We ran r²SCAN-D4//rev-vdW-DF2 on solid Gd(C12H22NO2)3 (C12H22NO2 has SMILES CCC(C=C([O-])C(C)(C)C)=NCCOC) (molecular crystal, space group P-1, 2 formula units per primitive cell, hypothetical packing copied from the Nd analogue) (remark: the same calculation in rev-vdW-DF2 missed its lab check on differences between like compounds) and found that its molar sublimation enthalpy Δ_subH_m(298 K) is 158.2 kJ/mol.